DFT results

r2SCAN meta-GGA predicts that crystalline HfVN₂/a-ZrO₂, with 7 O/nm² at the interface (remark: a learned potential made the glass; this method failed its lab check) has an effective work function (EWF) of 4.846 eV.
r2SCAN meta-GGA gives Sc₃In/a-HfO₂ (remark: a learned potential made the glass; this method failed a lab check: effective work function on HfO₂) an effective work function (EWF) of 3.381 eV.
r2SCAN meta-GGA predicts that PdTa/a-HfO₂ (remark: a learned potential made the glass; this method failed a lab check: effective work function on HfO₂) has an effective work function (EWF) of 4.035 eV.
r2SCAN meta-GGA predicts that crystalline HfMg/a-ZrO₂, with 2 O/nm² at the interface (remark: a learned potential made the glass; this method failed its lab check) has an effective work function (EWF) of 3.519 eV.
r2SCAN meta-GGA predicts that V₃Sc/a-Al₂O₃ (remark: a learned potential made the glass; this method failed a lab check: effective work function on HfO₂) has an effective work function (EWF) of 3.525 eV.
r2SCAN meta-GGA gives crystalline HfZr on amorphous Al2O3 (remark: a learned potential made the glass; this method failed its lab check) an effective work function (EWF) of 3.612 eV.
r2SCAN meta-GGA predicts that Mo₃Si/a-ZrO₂ (remark: a learned potential made the glass; this method failed a lab check: effective work function on HfO₂) has an effective work function (EWF) of 4.167 eV.
r2SCAN meta-GGA predicts that crystalline Zr/a-HfO₂ (remark: a learned potential made the glass; this method failed its lab check) has an effective work function (EWF) of 3.606 eV.
r2SCAN meta-GGA predicts that crystalline W/a-HfO₂, with 7 O/nm² at the interface (remark: a learned potential made the glass; this method failed its lab check) has an effective work function (EWF) of 4.065 eV.
r2SCAN meta-GGA gives Co₃V/a-ZrO₂ (remark: a learned potential made the glass; this method failed a lab check: effective work function on HfO₂) an effective work function (EWF) of 4.193 eV.
r2SCAN meta-GGA predicts that crystalline Ir₃Ru/a-ZrO₂, with 7 O/nm² at the interface (remark: a learned potential made the glass; this method failed its lab check) has an effective work function (EWF) of 5.935 eV.
r2SCAN meta-GGA predicts that crystalline Ti₃Pt/a-ZrO₂, with 4.5 O/nm² at the interface (remark: a learned potential made the glass; this method failed its lab check) has an effective work function (EWF) of 3.579 eV.
r2SCAN meta-GGA predicts that crystalline Cu₃Ir/a-HfO₂ (remark: a learned potential made the glass; this method failed its lab check) has an effective work function (EWF) of 4.812 eV.
r2SCAN meta-GGA gives Re₃Pd/a-Al₂O₃ (remark: a learned potential made the glass; this method failed a lab check: effective work function on HfO₂) an effective work function (EWF) of 4.296 eV.
r2SCAN meta-GGA gives largely disordered NiZr/a-ZrO₂, with 7 O/nm² at the interface (remark: a learned potential made the glass; this method failed its lab check) an effective work function (EWF) of 3.588 eV.
r2SCAN meta-GGA predicts that CaPt/a-HfO₂ (remark: a learned potential made the glass; this method failed a lab check: effective work function on HfO₂) has an effective work function (EWF) of 3.268 eV.
r2SCAN meta-GGA predicts that crystalline Nb₃Sc/a-ZrO₂, with 2 O/nm² at the interface (remark: a learned potential made the glass; this method failed its lab check) has an effective work function (EWF) of 3.750 eV.
r2SCAN meta-GGA predicts that Sb₃Be/a-SiO₂ (remark: a learned potential made the glass) has an effective work function (EWF) of 3.985 eV, a work function of the metal surface exposed by separating the interface of 4.200 eV and a work of separation W_sep without relaxation of 0.265 J/m^2.
r2SCAN meta-GGA predicts that AlGa/a-ZrO₂ (remark: a learned potential made the glass; this method failed a lab check: effective work function on HfO₂) has an effective work function (EWF) of 3.752 eV.
r2SCAN meta-GGA predicts that Lu₃Y/a-HfO₂ (remark: a learned potential made the glass; this method failed a lab check: effective work function on HfO₂) has an effective work function (EWF) of 3.378 eV.
r2SCAN meta-GGA gives Os₃V/a-SiO₂ (remark: a learned potential made the glass) an effective work function (EWF) of 4.389 eV and a work function of the metal surface exposed by separating the interface of 4.413 eV.
r2SCAN meta-GGA predicts that CrTc/a-ZrO₂ (remark: a learned potential made the glass; this method failed a lab check: effective work function on HfO₂) has an effective work function (EWF) of 4.120 eV.
r2SCAN meta-GGA gives crystalline Ti3Pt on amorphous Al2O3 with 4.5 O/nm² between them (remark: a learned potential made the glass; this method failed its lab check) an effective work function (EWF) of 3.930 eV.
r2SCAN meta-GGA gives W₃Si/a-ZrO₂ (remark: a learned potential made the glass; this method failed a lab check: effective work function on HfO₂) an effective work function (EWF) of 4.122 eV.
r2SCAN meta-GGA predicts that Ca on amorphous ZrO2 (remark: a learned potential made the glass; this method failed a lab check: effective work function on HfO₂) has an effective work function (EWF) of 3.549 eV.
r2SCAN meta-GGA gives MoSb/a-HfO₂ (remark: a learned potential made the glass; this method failed a lab check: effective work function on HfO₂) an effective work function (EWF) of 4.748 eV.
r2SCAN meta-GGA gives Sn₃Tc/a-Al₂O₃ (remark: a learned potential made the glass; this method failed a lab check: effective work function on HfO₂) an effective work function (EWF) of 4.180 eV.
r2SCAN meta-GGA predicts that crystalline Ti₃Pt/a-HfSiO₄ (remark: a learned potential made the glass; this method failed its lab check) has an effective work function (EWF) of 3.868 eV.
r2SCAN meta-GGA predicts that AlW/a-Al₂O₃ (remark: a learned potential made the glass; this method failed a lab check: effective work function on HfO₂) has an effective work function (EWF) of 3.725 eV.
r2SCAN meta-GGA gives largely disordered Ta₃Be/a-HfO₂, with 2 O/nm² at the interface (remark: a learned potential made the glass; this method failed its lab check) an effective work function (EWF) of 3.702 eV.
r2SCAN meta-GGA gives largely disordered Zr₃Rh/a-Al₂O₃, with 7 O/nm² at the interface (remark: a learned potential made the glass; this method failed its lab check) an effective work function (EWF) of 3.954 eV.
r2SCAN meta-GGA gives crystalline Ru/a-HfSiO₄ (remark: a learned potential made the glass; this method failed its lab check) an effective work function (EWF) of 4.751 eV.